First-principles data

When L21 GaIr₂Mn is calculated with WC, the density of states within about 0.2 eV of the Fermi level is 0.647 states/eV per atom, the mean Fermi velocity is 2.599 10⁵ m/s, the spin polarisation near the Fermi level is 94.72 % and the largest spin moment on one atom is 3.321 μB.

We ran SevenNet-l3i5 (machine-learned potential) on Sc₂Na₂As₂O (I4/mmm, No. 139) (+1.2% strain applied along the [001] axis) and found that its energy relative to the unstrained cell is 0.634 meV/atom and its uniaxial stress, positive in tension is 0.821 GPa.